Cl2 H1 I1 Rb4 in Cmmm
functional: vdW-DF3-opt1
remark: doubtful: it includes the strain energy of another functional's geometry
enthalpy of formation: -1.57 eV per atom

MgCd3STe3 in Amm2, on the lattice of MgZn3STe3
functional: PBEsol+SOC
computed smallest direct gap: 0.560 eV

copper phosphide Cu₃P₂ in P4̄m2
functional: PBEsol
lowest zone-centre optic mode frequency (negative when imaginary): 74.00 cm-1

ordered Ba₂.₅Sr₀.₅BPO₃ in P6̄m2
functional: PBEsol
remark: doubtful
directionally averaged hole effective mass (harmonic mean): 0.806 m_e

silver indium bromide AgInBr₄ in I4̄, at 3 GPa
functional: HSE06
lowest zone-centre optic mode frequency (negative when imaginary): 36.00 cm-1

Cu1 Hg1 Na1 Se4 Sn1 in I4̄, +2.4% biaxial strain in the (110) plane, other dimensions held
functional: SCAN0
computed smallest direct gap: 1.350 eV

MgTiRhIn intermetallic in F4̄3m
functional: evGW0@r2SCAN
computed smallest direct gap: 1.406 eV

lead magnesium sulfide Pb₂MgS₃ in P3̄m1
functional: PBEsol
remark: doubtful
static dielectric constant: 56.2

Ge5Si in I-4m2
functional: HSE06
computed band gap: 1.04 eV

Rh₃CuAl₄ intermetallic in P4/mmm
functional: BEEF-vdW
enthalpy of formation: -0.87 eV per atom

TaRh2 in Cmcm, -1.2% biaxial strain in the (010) plane
functional: r2SCAN+SOC
density of states N(E) averaged over approximately E_F ± 0.2 eV: 0.627 states/eV per atom
total energy per atom referenced to zero strain: 5.302 meV per atom
average in-plane stress (tensile positive): -4.750 GPa

B1 Ga1 N1 P1 in P3m1
functional: r2SCAN
lowest zone-centre optic mode frequency (negative when imaginary): -191.6 cm-1

ordered GaSb₀.₂As₀.₈ in I4̄
functional: PBEsol
elastic stiffness c33: 102.9 GPa
elastic stiffness c44: 51.06 GPa
Hill-averaged Poisson ratio: 0.244
Vickers hardness H_V from an empirical formula: 6.076 GPa
longitudinal acoustic velocity (polycrystalline average): 4.694 km s⁻¹
v_t (polycrystal): 2.733 km s⁻¹

barium mercury oxide Ba₂HgO₃ in R3̄m
functional: MACE-MPA-0 (machine-learned potential)
lowest zone-centre optic mode frequency (negative when imaginary): 42.32 cm-1

La2ZrInO in P4/mmm
functional: PBEsol
enthalpy of formation: -1.33 eV per atom

InGa2Al3P6 in P3m1
functional: PBEsol
remark: doubtful
conduction-band effective mass: 0.16 m_e

magnesium zinc oxide Mg₂ZnO₃ in P6̄m2
functional: GW (G0W0 from r2SCAN)
computed band gap: 4.09 eV

V₄Ni intermetallic in C2/m
functional: MEAM (force field)
average volume per atom: 13.0 Å^3/atom

CuSn4 in Ccce
functional: r2SCAN
average volume per atom: 24.0 Å^3/atom

AgNi₇ intermetallic in P4/mmm, on the lattice of AgCu7
functional: PBEsol
remark: without LO-TO splitting
highest Γ-point phonon frequency: 251 cm-1

MoCu intermetallic in Pmma
functional: HSE06
computed band gap: 0.00 eV

gallium aluminum antimonide Ga₄Al₃Sb₇ in R3m
functional: PET-OMAD-S (machine-learned potential)
K_0: 48 GPa

cadmium platinum tin oxide CdPtSn₂O₆ in Cmmm, +1.5% uniaxial strain along [001]
functional: MACE-MPA-0 (machine-learned potential)
lowest zone-centre optic mode frequency (negative when imaginary): 55.25 cm-1

Mg3PBrI2 in Pm
functional: PBEsol+D3(BJ)
remark: doubtful: it includes the strain energy of another functional's geometry
enthalpy of formation: -1.08 eV per atom